crystal; symmetry; case; functional; remark; result
monoclinic HfO2; -; substitutional indium impurity at the hafnium site next to a substitutional magnesium impurity at the hafnium site; hybrid DFT (HSE06); "the host may rearrange around In_Hf–Mg_Hf(0); the host may rearrange around Mg_Hf(+1)"; association energy (In_{Hf}⁻¹ + Mg_{Hf}⁺¹ ⇌ (In_{Hf}-Mg_{Hf})⁰, energy released on pairing) 0.91 eV
monoclinic ZrO2; P21/c; substitutional nitrogen impurity at the oxygen site next to a substitutional silicon impurity at the zirconium site; hybrid DFT (HSE06); the host may rearrange around N_O(+3); association energy (N_{O}⁺³ + Si_{Zr}⁰ ⇌ (N_{O}-Si_{Zr})⁺³, energy released on pairing) 2.58 eV
α-quartz SiO2; -; substitutional carbon impurity at the oxygen site next to the sodium interstitial; PBE0; "C_O–Na_i(+3) may not be converged; the host may rearrange around C_O–Na_i(+3)"; association energy (C_{O}⁺² + Na_{i}⁺¹ ⇌ (C_{O}-Na_{i})⁺³, energy released on pairing) -1.61 eV